amorphous In-Ga mixed oxide with a molar In-to-Ga ratio of 1:5, Ga atom (bonded to 4 O; 3.84 Å from the defect) at an O vacancy holding one H (charge -1; as H on metal; the missing O was bonded to 1 In and 2 Ga; nearest metals Ga at 1.3 Å, Ga at 1.8 Å, In at 2.4 Å, Ga at 3.1 Å and Ga at 3.6 Å)
functional: LAK on r2SCAN geometries
remark: such values missed their lab check; a learned potential made the glass; the structure isn't a minimum in HSE06; it may ionize in a larger cell; metals trap two of the electrons, and in HSE06 such forms are almost never as stable as charge +1
⁷¹Ga quadrupolar coupling constant C_Q: -18.9 MHz

amorphous Ga-Zn mixed oxide with a molar Ga-to-Zn ratio of 5:1, Ga atom (bonded to 4 O; 3.41 Å from the defect) at an O vacancy holding two H (charge +2; as one H on metal and a hydroxyl; the missing O was bonded to 2 Ga and 1 Zn; nearest metals Ga at 1.8 Å, Ga at 2.1 Å, Zn at 2.5 Å, Ga at 2.9 Å and Ga at 3.1 Å)
functional: r2SCAN meta-GGA
remark: such values missed their lab check; a learned potential made the glass; the sign means little, as η is near 1
⁷¹Ga quadrupolar coupling constant C_Q: -23.0 MHz
electric field gradient asymmetry parameter: 0.91

amorphous In-Ga-Zn oxide (In:Ga:Zn = 1:3:2), Ga atom (bonded to 5 O; 3.29 Å from the defect) at interstitial H (charge -1; as H on metal; nearest metals In at 1.9 Å, Ga at 1.9 Å, Zn at 2.0 Å, Ga at 3.1 Å and Ga at 3.3 Å)
functional: LAK on r2SCAN geometries
remark: such values missed their lab check; a learned potential made the glass; usually not the lowest form at this charge
⁷¹Ga quadrupolar coupling constant C_Q: 20.7 MHz

a-InGaZnO (In:Ga:Zn = 2:3:1), Ga atom (bonded to 5 O; 2.64 Å from the defect) at interstitial H (charge -1; as a hydroxyl; nearest metals Zn at 2.4 Å, Ga at 2.6 Å, In at 2.7 Å, In at 2.8 Å and Ga at 3.0 Å)
functional: r2SCAN meta-GGA
remark: such values missed their lab check; a learned potential made the glass; it may ionize in a larger cell; metals trap two of the electrons, and in HSE06 such forms are almost never as stable as charge +1; the sign means little, as η is near 1
⁷¹Ga quadrupolar coupling constant C_Q: 10.7 MHz
electric field gradient asymmetry parameter: 0.98

a-InGaZnO (In:Ga:Zn = 2:1:1), Ga atom (bonded to 5 O; 3.51 Å from the defect) at interstitial H (charge -1; as H on metal; nearest metals In at 1.8 Å, In at 1.9 Å, Zn at 2.7 Å, Zn at 3.0 Å and In at 3.2 Å)
functional: LAK on r2SCAN geometries
remark: such values missed their lab check; a learned potential made the glass; usually not the lowest form at this charge
⁷¹Ga quadrupolar coupling constant C_Q: -11.0 MHz

a-InGaZnO (In:Ga:Zn = 3:2:1), Ga atom (bonded to 4 O at 1.83 to 1.95 Å), non-defective cell, melt-quench realization 8
functional: r2SCAN meta-GGA
remark: such values missed their lab check; a learned potential made the glass
⁷¹Ga quadrupolar coupling constant C_Q: 23.9 MHz
electric field gradient asymmetry parameter: 0.71

a-InGaZnO (In:Ga:Zn = 10:1:1), Ga atom (bonded to 4 O at 1.82 to 1.91 Å), non-defective cell, melt-quench realization 7
functional: HSE06 on r2SCAN geometries
remark: such values missed their lab check; a learned potential made the glass
⁷¹Ga quadrupolar coupling constant C_Q: 18.6 MHz

amorphous Ga2O3 (a-Ga2O3), Ga atom (bonded to 4 O; 3.85 Å from the defect) at interstitial H (charge -1; as a hydroxyl; nearest metals Ga at 2.4 Å, Ga at 2.5 Å, Ga at 2.7 Å, Ga at 3.3 Å and Ga at 3.3 Å)
functional: HSE06 on r2SCAN geometries
remark: such values missed their lab check; a learned potential made the glass; metals trap two of the electrons; includes a lasting rearrangement of the glass
⁷¹Ga quadrupolar coupling constant C_Q: 13.7 MHz

amorphous InGaZnO4 generated with a cooling rate of 3 K/ps, Ga atom (bonded to 5 O; to 4 O without the defect; 3.79 Å from the defect) at an O vacancy holding two H (charge +2; as one H on metal and a hydroxyl; the missing O was bonded to 2 In and 2 Zn; nearest metals In at 2.1 Å, In at 2.1 Å, Zn at 2.2 Å, Zn at 2.5 Å and Ga at 3.4 Å)
functional: HSE06 on r2SCAN geometries
remark: such values missed their lab check; a learned potential made the glass
⁷¹Ga quadrupolar coupling constant C_Q: 26.8 MHz

amorphous Ga-Zn mixed oxide with a molar Ga-to-Zn ratio of 1:1, Ga atom (bonded to 4 O at 1.84 to 1.88 Å), non-defective cell, melt-quench realization 5
functional: HSE06 on r2SCAN geometries
remark: such values missed their lab check; a learned potential made the glass
⁷¹Ga quadrupolar coupling constant C_Q: 18.2 MHz

amorphous Ga-Zn mixed oxide with a molar Ga-to-Zn ratio of 2:1, Ga atom (bonded to 4 O; 2.93 Å from the defect) at an O vacancy with one H 4.1 Å away (charge -1; as H on metal; the missing O was bonded to 2 Ga and 1 Zn; the metals nearest to the vacant site are Zn at 1.3 Å, Ga at 1.4 Å, Ga at 2.5 Å, Ga at 3.3 Å and Ga at 3.7 Å)
functional: LAK on r2SCAN geometries
remark: such values missed their lab check; a learned potential made the glass; metals trap two of the electrons; includes a lasting rearrangement of the glass
⁷¹Ga quadrupolar coupling constant C_Q: 17.4 MHz

amorphous In-Ga mixed oxide with a molar In-to-Ga ratio of 1:1, Ga atom (bonded to 4 O at 1.83 to 1.89 Å), non-defective cell, melt-quench realization 7
functional: HSE06 on r2SCAN geometries
remark: such values missed their lab check; a learned potential made the glass
⁷¹Ga quadrupolar coupling constant C_Q: 14.7 MHz

amorphous In-Ga mixed oxide with a molar In-to-Ga ratio of 2:1, Ga atom (bonded to 5 O at 1.87 to 2.25 Å), non-defective cell, melt-quench realization 3
functional: HSE06 on r2SCAN geometries
remark: such values missed their lab check; a learned potential made the glass
⁷¹Ga quadrupolar coupling constant C_Q: 16.0 MHz

amorphous In-Ga-Zn oxide (In:Ga:Zn = 1:1:2), Ga atom (bonded to 4 O; 3.29 Å from the defect) at interstitial H (charge -1; as H on metal; nearest metals Ga at 1.7 Å, In at 1.9 Å, Zn at 2.8 Å, Zn at 2.9 Å and Zn at 3.2 Å)
functional: LAK on r2SCAN geometries
remark: such values missed their lab check; a learned potential made the glass; usually not the lowest form at this charge; the sign means little, as η is near 1
⁷¹Ga quadrupolar coupling constant C_Q: 15.2 MHz

a-InGaZnO (In:Ga:Zn = 1:2:1), Ga atom (bonded to 4 O; 3.11 Å from the defect) (the lower in coupling of 2 such) at interstitial H (charge -1; as H on metal; nearest metals In at 1.7 Å, Ga at 2.5 Å, Ga at 3.1 Å, Ga at 3.1 Å and In at 3.2 Å)
functional: r2SCAN meta-GGA
remark: such values missed their lab check; a learned potential made the glass; usually not the lowest form at this charge
⁷¹Ga quadrupolar coupling constant C_Q: 14.1 MHz
electric field gradient asymmetry parameter: 0.57

a-InGaZnO (In:Ga:Zn = 2:1:3), Ga atom (bonded to 4 O at 1.82 to 1.90 Å), non-defective cell, melt-quench realization 6
functional: HSE06 on r2SCAN geometries
remark: such values missed their lab check; a learned potential made the glass
⁷¹Ga quadrupolar coupling constant C_Q: 21.2 MHz

amorphous Ga-Zn oxide (Ga:Zn = 1:5), Ga atom (with a share of the trapped electrons; neighbours O at 1.89, 1.90 and 2.06 Å; nearest metal Zn at 2.42 Å; 3.33 Å from the defect) at interstitial H (charge -1; as a hydroxyl; nearest metals Ga at 2.4 Å, Zn at 2.4 Å, Zn at 2.8 Å, Zn at 3.0 Å and Zn at 3.1 Å)
functional: HSE06 on r2SCAN geometries
remark: such values missed their lab check; a learned potential made the glass; metals trap two of the electrons, and in HSE06 such forms are almost never as stable as charge +1; includes a lasting rearrangement of the glass
⁷¹Ga quadrupolar coupling constant C_Q: 25.5 MHz
electric field gradient asymmetry parameter: 0.76

amorphous Ga-Zn mixed oxide with a molar Ga-to-Zn ratio of 1:2, Ga atom (bonded to 4 O; 3.62 Å from the defect) at interstitial H (charge +1; as a hydroxyl; nearest metals Ga at 2.4 Å, Zn at 2.5 Å, Zn at 2.5 Å, Zn at 2.7 Å and Zn at 2.7 Å)
functional: r2SCAN meta-GGA
remark: such values missed their lab check; a learned potential made the glass; includes a lasting rearrangement of the glass
⁷¹Ga quadrupolar coupling constant C_Q: -21.0 MHz
electric field gradient asymmetry parameter: 0.43

a-InGaZnO (In:Ga:Zn = 1:3:6), Ga atom (bonded to 4 O at 1.83 to 1.88 Å), non-defective cell, melt-quench realization 5
functional: HSE06 on r2SCAN geometries
remark: such values missed their lab check; a learned potential made the glass
⁷¹Ga quadrupolar coupling constant C_Q: -16.7 MHz

amorphous In-Ga mixed oxide with a molar In-to-Ga ratio of 1:2, Ga atom (bonded to 4 O at 1.83 to 1.91 Å) (the higher in coupling of 2 such), non-defective cell, melt-quench realization 3
functional: r2SCAN meta-GGA
remark: such values missed their lab check; a learned potential made the glass
⁷¹Ga quadrupolar coupling constant C_Q: 24.8 MHz
electric field gradient asymmetry parameter: 0.15

a-InGaZnO (In:Ga:Zn = 1:4:1), Ga atom (neighbours O at 1.84, 1.90, 1.96 and 1.96 Å; H at 1.70 Å; nearest metal Ga at 3.20 Å; 1.7 Å from the defect) at interstitial H (charge -1; as H on metal; nearest metals Ga at 1.7 Å, Ga at 1.8 Å, Ga at 2.7 Å, Ga at 2.9 Å and Zn at 3.2 Å)
functional: r2SCAN meta-GGA
remark: such values missed their lab check; a learned potential made the glass; usually not the lowest form at this charge
⁷¹Ga quadrupolar coupling constant C_Q: 15.3 MHz
electric field gradient asymmetry parameter: 0.44

a-InGaZnO (In:Ga:Zn = 4:1:1), Ga atom (bonded to 6 O; to 5 O without the defect; 2.66 Å from the defect) at interstitial H (charge +1; as a hydroxyl; nearest metals Ga at 2.7 Å, In at 2.7 Å, In at 2.8 Å, In at 2.9 Å and In at 3.0 Å)
functional: r2SCAN meta-GGA
remark: such values missed their lab check; a learned potential made the glass; includes a lasting rearrangement of the glass
⁷¹Ga quadrupolar coupling constant C_Q: 7.1 MHz
electric field gradient asymmetry parameter: 0.17

a-InGaZnO (In:Ga:Zn = 4:2:3), Ga atom (bonded to 4 O; 3.21 Å from the defect) at an O vacancy holding one H (charge -1; as H on metal; the missing O was bonded to 1 In, 1 Ga and 2 Zn; nearest metals Ga at 1.7 Å, Zn at 1.9 Å, Zn at 1.9 Å, In at 2.6 Å and Ga at 3.2 Å)
functional: HSE06 on r2SCAN geometries
remark: such values missed their lab check; a learned potential made the glass; metals trap two of the electrons, and in HSE06 such forms are almost never as stable as charge +1; the sign means little, as η is near 1
⁷¹Ga quadrupolar coupling constant C_Q: 17.9 MHz